the product complex of the gas-phase abstraction RuCl4 + SiCl3 → RuCl3 + SiCl4 (doublet) was studied in ωB97M-V//ωB97X-D3(BJ) (remark: not checked against measurements; a ground state's spin is unsure), where its enthalpy relative to the separated reactants at 298 K equals -232.2 kJ/mol. ZrNiSi [Pnma] (r2SCAN structure, axes b < a < c) was studied in DFT (r2SCAN), where its ρλ along the a axis at constant λ equals 125 ×10⁻¹⁶ Ω m², its (ρ₀λ)_b, constant mean free path equals 74.1 ×10⁻¹⁶ Ω m², its ρ₀λ product along c (constant mean free path approximation) equals 87.9 ×10⁻¹⁶ Ω m² and its constant-mean-free-path ρλ (harmonic mean over the three principal axes) equals 91.2 ×10⁻¹⁶ Ω m². Within rev-vdW-DF2, the band of the O-H stretch of OH bonded to two Al (the highest in wavenumber of 3 such; one mode per cell) on amorphous Al2O3 with 7.2 OH per nm² (1.1 nm² cell) (remark: such values missed their lab check in r2SCAN+rVV10; one small patch, and a learned potential made the glass) is found to have a harm. freq. of 3741 1/cm. polar orthorhombic ZrO$_{2}$ doped with 6.25% Y (cation-site basis) with both compensating (1.56%) and uncompensated (1.56%) vacancies on the O sites (stress-free, one quasi-random Zr30Y2O62 cell, single domain, axis 1 the long one and 3 along the polarization as counted from fluorite) was studied in DFT (PBEsol) (remark: not checked against measurements), where its d33 equals -3.2 pm/V, its d31 equals 0.3 pm/V, its d32 equals -3.1 pm/V, its d15 equals -1.3 pm/V, its d24 equals 11.1 pm/V and its effective piezoelectric coefficient d33,f of a clamped film along c equals -4.23 pm/V. the elementary step SiCl$_{2}$OCH(CH$_{3}$)$_{2}$* → SiClOCH(CH$_{3}$)$_{2}$* + Cl* over the silicon-terminated (021) facet of C49-phase TiSi$_{2}$ (axis convention a < c < b) was studied in harmonic transition-state theory on RPBE//rev-vdW-DF2 (remark: the barrier may be too low, as DFT didn't follow the whole path), where its log10 of the forward rate constant in s⁻¹ at 200 °C equals 9.8, its log10 of the forward rate constant in s⁻¹ at 300 °C equals 10.4, its log10 of the forward rate constant in s⁻¹ at 400 °C equals 10.8 and its log10 of the reverse rate constant in s⁻¹ at 300 °C, per site at unit coverages equals 5.4. Within r2SCAN+rVV10, a surface Ru atom (bonded to 6 Al and 4 Ru, and to Si and Cl of the adsorbate; 0.2 Å above the adsorbate-free surface's top heavy atom) beside reacted SiMe3Cl (split into C2H6Si (on Ru), CH3 (on Ru) and Cl (on Al and Ru)) on bare (110) face of RuAl (coverage 1.00 per nm²) (remark: other products may be lower) is found to have a distance from Ru to its nearest bonded Al neighbour of 2.55 Å, a longest Ru–Al bond length of 2.72 Å, a smallest bond length d(Ru–Ru) of 2.88 Å, a longest Ru–Ru bond length of 3.13 Å, a Ru–Si(ads) bond length of 2.42 Å and a Ru–Cl(ads) bond length of 2.49 Å. Tl$_{2}$Pd$_{3}$Se$_{2}$ [R-3m] (r2SCAN structure) was studied in LAK, where its mean Fermi velocity v$_{F}$ equals 4.08 ×10⁵ m/s. Within scalar-relativistic r2SCAN, an isolated pair of neutral Cl and As atoms (lowest electronic state found, positive if the As end is positive) is found to have an electric dipole moment at an internuclear distance of 0.5 Å of -2.56 D, an electric dipole moment at an internuclear distance of 0.6 Å of -1.47 D, an electric dipole moment at an internuclear distance of 0.7 Å of -1.56 D, an electric dipole moment at an internuclear distance of 0.8 Å of -1.57 D, an electric dipole moment at an internuclear distance of 0.9 Å of -1.72 D and an electric dipole moment at an internuclear distance of 1 Å of -1.95 D. Within scalar-relativistic ωB97M-V, the Mg–Ga pair (neutral atoms, isolated) (lowest electronic state found, head-on collision, by centre-of-mass energy) (remark: not checked against measurements) is found to have an internuclear separation at closest approach for E = 1000 eV of 0.451 Å and an internuclear separation at closest approach for E = 3000 eV of 0.2982 Å. an m-HfO$_{2}$ (110) slab in vacuum (P21/c, 8 cation layers) (with 3 NH3 taken up on each face per 38 Å² cell) was studied in r2SCAN+rVV10 (remark: not checked against measurements), where its ECoN in cation layer 1 from the surface (mean of both sides) equals 6.4, its ECoN in cation layer 2 from the surface (mean of both sides) equals 6.8, its ECoN in cation layer 3 from the surface (mean of both sides) equals 6.7 and its ECoN in cation layer 4 from the surface (mean of both sides) equals 6.8. The reaction Ru* + HCOOH(g) → Ru(HCOO)(g) + 0.5 H2(g) at the added Ru atom (originally bonded to 3 Ru) on (0001) surface of ruthenium with one adatom (1.57 nm² cell) was studied in RPBE//r2SCAN+rVV10 (remark: not checked against measurements; its electronic state is in doubt), where its total reaction energy per atom removed equals 3.52 eV. Within r2SCAN+rVV10//rev-vdW-DF2, Si$_{3}$H$_{8}$ adsorption on Ni-terminated δ-Ni$_{2}$Si(100), axes ordered b < a < c (remark: the same calculation in rev-vdW-DF2 missed its lab check on binding energies; an adsorbate has partly split) is found to have a ΔG of adsorption at 200 °C and a pressure of 10 Pa, harmonic adsorbate model of -2.52 eV, a ΔG of adsorption at 300 °C and a pressure of 10 Pa, harmonic adsorbate model of -2.22 eV and a ΔG of adsorption at 400 °C and a pressure of 10 Pa, harmonic adsorbate model of -1.92 eV. Within r2SCAN+rVV10, polar orthorhombic (space group No. 29) HfO$_{2}$ co-substituted with La (6.25% of cation sites) and Ce (3.12% of cation sites) plus compensating O-site vacancies (1.56% of O sites) (stress-free, one quasi-random Hf29La2CeO63 cell) is found to have an ECN of O of 3.3 and an average bond length of O of 2.139 Å. Within LC-ωPBE + transition-state theory with a kT/h prefactor, an N dangling bond (backed by two Si) near the interface of Si4O5N2 on Si(001) (4.6 Å into the amorphous Si4O5N2 from interface 2, total charge 0, reaction: N• + H2 → N-H + H) (remark: one path at one site in one model; not checked against measurements) is found to have a log10 of the ZPE-corrected reverse rate constant in s⁻¹ at 125 °C of 1.1 and a log10 of the ZPE-corrected reverse rate constant in s⁻¹ at 400 °C of 6.1. Within HSE06-D3(BJ)//r2SCAN+rVV10, the etch reaction HfF4(s) + 2 pyridine(g) → HfF4(py)2(g) (py = pyridine) of bulk solid HfF$_{4}$ [C2/c] (remark: only r2SCAN+rVV10 has a lab check's verdict) is found to have a total reaction energy per atom removed of 0.26 eV. gas-phase formation of a rearranged O$_{2}$CH⁺ ion via e⁻ + SiCl$_{3}$(O$_{2}$CH) → SiCl$_{3}$ + O$_{2}$CH⁺ + 2e⁻ was studied in CCSD(T)//ωB97X-D3(BJ) (remark: not checked against measurements), where its reaction threshold energy from thermochemistry at 0 K equals 12.63 eV. the gas-phase reaction Ti(NMe2)3(Me-amd) → Ti(NMe2)3 + Me-amd (Me-amd: N,N'-dimethylacetamidinato) was studied in a collision-limit estimate on ωB97M(2)//PBE0-D3(BJ) (remark: not checked against measurements), where its log10(k∞,max/s⁻¹) at 200 °C equals -23.4, its log10(k∞,max/s⁻¹) at 300 °C equals -15.8 and its log10(k∞,max/s⁻¹) at 400 °C equals -10.4. Within RPBE//r2SCAN+rVV10, the etch step HBr(g) → Br (on 3 In) + H (on 1 O) (HBr splitting its H-Br bond, starting over In and O) on fluorinated cubic bixbyite In$_{2}$O$_{3}$(111) (bridging F: 3.4 nm⁻²) (1.78 nm² cell) (remark: not checked against measurements) is found to have a reaction energy ΔE$_{r}$ (product relative to isolated reactants) of -1.16 eV. Si in place of one Ir atom 0.3 Å below the Al/Ir-terminated IrAl(110) surface was studied in r2SCAN+rVV10 on rescaled rev-vdW-DF2 geometries (remark: the same calculation in rev-vdW-DF2 missed its lab check on pure metals), where its substitution energy E$_{sub}$ (Si on the Ir site, elemental solid reference states) equals 0.97 eV and its impurity segregation energy, E(this site) − E(same site type 4.4 Å deep) equals -2.33 eV. Within harmonic transition-state theory on RPBE//rev-vdW-DF2, the reaction Si2H6* → SiH3SiH2* + H* on Si-terminated tetragonal MoSi2(112) precovered with 4.0 N(CH3)2 per nm² (1.24 nm² cell) (remark: the barrier may be too high, as the path starts above the reactants' lowest state; the saddle is mainly another motion than the bond's breaking) is found to have a log10 of the reverse rate constant in s⁻¹ at 300 °C, per site at unit coverages of -3.4 and a log10(reaction probability per collision from the gas) at 300 °C, site blocking by the layer ignored of -24.5. gaseous TiClBr2 (name: dibromochlorotitanium) was studied in ωB97M-V//ωB97X-D3(BJ), where its Ti 3d weight in the hole orbital created by vertical ionization equals 80 %, its Ti 4s weight in the hole orbital created by vertical ionization equals 10 %, its fraction of the orbital vacated by vertical ionization not spanned by the occupied free-atom shells equals 6 % and its root-mean-square (RMS) radius of the orbital from which the electron is removed in vertical ionization equals 1.1 Å. Within ωB97X-D3(BJ), gaseous WF5(NEtMe) (name: (ethylmethylamido)pentafluorotungsten) is found to have a ZPE correction of 3.370 eV. the In–Tl pair (neutral atoms, isolated) (lowest electronic state found) was studied in scalar-relativistic r2SCAN, where its energy of the second-lowest electron configuration found relative to the lowest at r = 0.4 Å equals 0.03 eV, its energy of the second-lowest electron configuration found relative to the lowest at r = 0.6 Å equals 0.32 eV, its energy of the second-lowest electron configuration found relative to the lowest at r = 1.2 Å equals 0.85 eV, its energy of the second-lowest electron configuration found relative to the lowest at r = 1.3 Å equals 0.41 eV, its energy of the second-lowest electron configuration found relative to the lowest at r = 1.8 Å equals 0.94 eV and its energy of the second-lowest electron configuration found relative to the lowest at r = 2 Å equals 0.88 eV. An O atom (bonded to 1 In and 2 Ga; 3.95 Å from the defect) at an O vacancy holding two H (charge +2; as one H on metal and a hydroxyl; the missing O was bonded to 2 In and 1 Zn; nearest metals In at 2.0 Å, Zn at 2.5 Å, Zn at 2.8 Å, Zn at 3.7 Å and Ga at 4.0 Å) in InGaZnO$_{4}$ (amorphous, low density, 4.75 g/cm³) was studied in DFT (r2SCAN) (remark: such values missed their lab check; a learned potential made the glass; includes a lasting rearrangement of the glass), where its ¹⁷O quadrupole coupling constant (C_Q) equals 5.24 MHz and its η$_{Q}$ equals 0.33. An O atom (neighbours Ga at 1.85 Å (which has 4 O), Ga at 1.97 Å (5 O), Ga at 2.13 Å (6 O)) in amorphous Ga2O3 (defect-free, quenched sample 3, 1 eV broadening, energy scale calibrated to ZnO's measured peak) was studied in r2SCAN with a full core hole (remark: not checked against measurements; a learned potential made the glass), where its cross section at the 1st of 2 maxima in the O K-edge NEXAFS spectrum equals 1.54 Mb and its σ$_{abs}$ at O K-edge peak 2 of 2 equals 0.87 Mb. CuNi$_{2}$Ti [Pmmn] (r2SCAN structure, axes a < c < b) was studied in HSE06 + Boltzmann transport with a constant mean free path (remark: not checked against measurements), where its transverse orbital magnetoresistance ratio averaged over three axes for field times mean free path of 100 T nm equals 0.60 %, its transverse orbital magnetoresistance ratio averaged over three axes for field times mean free path of 1000 T nm equals 26 %, its ordinary (orbital) longitudinal magnetoresistance averaged over three axes at a field–mean-free-path product of 100 T nm equals 0.25 % and its ordinary (orbital) longitudinal magnetoresistance averaged over three axes at a field–mean-free-path product of 1000 T nm equals 6.7 %. The vacancy-F pair (V$_\text{O}$–F$_\text{O}$) in cubic Sc$_{2}$O$_{3}$ (in its lowest form at each charge) was studied in hybrid DFT (HSE06) (remark: not checked against measurements), where its P$_{min}$ (q = -1, E$_{F}$ at VBM), lowest principal value of the elastic dipole tensor P$_{ij}$ (P > 0 for expansion) equals 4.3 eV, its intermediate principal component of the defect elastic dipole in charge state -1, Fermi energy at the valence-band maximum, positive for a defect that expands the host equals 6.7 eV and its largest principal elastic dipole component, q = -1, Fermi level referenced to and set at the VBM (positive sign for lattice dilation) equals 9.5 eV. a single Cu adatom on Cu(111) with the in-plane lattice compressed by 1.5% in both directions was studied in RPBE (remark: the same calculation in r2SCAN+rVV10 missed its lab check on metal adatoms), where its energy of adsorption from the free atom (negative for stable adsorption) equals -2.290 eV. a bilayer of WSSe (S-W-Se from the bottom) in AbA CbC stacking (sites lettered from the bottom, anions in capitals) was studied in r2SCAN+rVV10 (remark: not checked against measurements), where its total energy referenced to the AbA BaB-stacked structure equals 19.91 meV per unit cell, its dipole potential step (upper vacuum relative to lower vacuum) equals 1355.0 mV and its electron transfer between the layers (positive when the upper layer gains electrons) equals 2.36 ×10¹² cm⁻². the seventh transition state in the aqueous oxidation of the Ga-As bond of GaCl2(H2O)-AsH2 (a cluster model of GaAs) by Br2 (3 further explicit waters, etchant at 1 mol/L, multistep oxidation; at this point: Ga-As breaks) was studied in ωB97M-V/SMD//B3LYP-D4, where its Wiberg bond order (WBO) of the gallium–arsenic bond to the leaving group equals 0.28, its partial charge on the central Ga from IAO population analysis equals 0.77 e and its charge of the departing As atom in the intrinsic atomic orbital basis equals 0.49 e. MoO$_{2}$Cl$_{2}$(AsH$_{3}$) → MoO$_{2}$Cl(AsH$_{3}$) + Cl (gas phase) was studied in B2GP-PLYP-D3(BJ)//ωB97X-D3(BJ) (remark: not checked against measurements), where its dissociation energy at 0 K equals 3.59 eV. the gas-phase reaction RhF → Rh + F was studied in PBE0-D3(BJ) (remark: not checked against measurements; spin-orbit coupling is treated only roughly; a ground state's spin is unsure), where its bond dissociation enthalpy at 298 K equals 405.8 kJ/mol and its entropy of reaction at 298 K and 1 bar equals 100 J/(mol K).